gas-phase reaction SnCl3(NEtMe) → SnCl3(NHMe) + C2H4
functional: transition-state theory on PBE0-D3(BJ)
remark: not checked against measurements
log10 k∞ (s⁻¹) at 200 °C: -15.3
log10 k∞ (s⁻¹) at 300 °C: -10.3
log10 k∞ (s⁻¹) at 400 °C: -6.7

the reaction SiClI2* → SiClI* + I* on Si-terminated C54-TiSi2(111)
functional: harmonic transition-state theory on RPBE//rev-vdW-DF2
decadic logarithm of the forward rate coefficient in s⁻¹ at 200 °C: 11.9
decadic logarithm of the forward rate coefficient in s⁻¹ at 300 °C: 12.0
decadic logarithm of the forward rate coefficient in s⁻¹ at 400 °C: 12.1
log10 of the reverse reaction rate per site in s⁻¹ at unit coverages and 300 °C: 10.0

the reaction cyclo[CCCH2CH2CH(O)CH]* → CCH2CH2CH(O)CHC* on W(110)
functional: optB88-vdW//rev-vdW-DF2
remark: not checked against measurements
ΔE_rxn (species adsorbed separately): -0.33 eV

the transition state for diffusion of Cl into the Si-terminated NiSi2(111) surface, 2.0 Cl atoms/nm², between its most stable site up to 2.58 Å deep and that 2.58 to 5.16 Å deep
functional: rev-vdW-DF2
remark: a whole plane shifted sideways, so it may depend on the slab's size
height of Cl relative to the top atomic plane of the clean surface: -2.87 Å
Cl–Si NN distance: 2.14 Å
Cl–Ni NN distance: 2.16 Å
q_Bader(Cl): -0.89 e

alpha-SnO (P4/nmm), interstitial H
functional: DD-RSH-CAM
remark: this charge state isn't settled
shortest H–Sn bond length, q = +1: 1.69 Å

4H-silicon carbide, nitrogen interstitial, 4H polytype, charge +2, spin 1/2, about Cs symmetry, nucleus: N with 1 C at 1.27 Å and 2 Si at 1.84 Å, part of the defect and with the most spin
functional: hybrid DFT (HSE06)
a_iso(¹⁴N): 21.3 MHz
¹⁴N anisotropic hyperfine constant b (A∥ = a + 2b): 26.9 MHz
¹⁴N nuclear quadrupole coupling constant: 1.72 MHz
nuclear quadrupole coupling asymmetry η: 0.35
net unpaired spin inside the atomic Voronoi polyhedron: 0.470 electrons
net s-electron spin within the atom's projector augmented-wave sphere: 0.013 electrons

indium gallium oxide (amorphous, 3 In per 1 Ga), O atom (bonded to 2 In and 1 Ga; 2.34 Å from the defect) at interstitial H (charge -1; as H on metal; nearest metals In at 1.8 Å, In at 2.0 Å, Ga at 2.8 Å, In at 3.0 Å and Ga at 3.7 Å)
functional: LAK on r2SCAN geometries
remark: such values missed their lab check; a learned potential made the glass; usually not the lowest form at this charge
NQCC C_Q for ¹⁷O: 2.80 MHz

amorphous In-Ga-Zn-O (In:Ga:Zn = 1:3:6), O atom (neighbours Zn at 1.91 Å (which has 4 O), Zn at 1.95 Å (4 O), Zn at 2.08 Å (5 O), In at 2.15 Å (5 O); 4.81 Å from the defect) at interstitial H (charge 0; as H on metal; nearest metals Zn at 1.7 Å, Zn at 1.7 Å, Zn at 2.6 Å, Zn at 3.3 Å and Ga at 3.4 Å)
functional: LAK on r2SCAN geometries
remark: a learned potential made the glass; the structure isn't a minimum in HSE06; this form is never the stable one in HSE06
s-channel spin population in the atom's projector augmented-wave sphere: 0.003 electrons
p-orbital spin population in the atom's PAW sphere: 0.091 electrons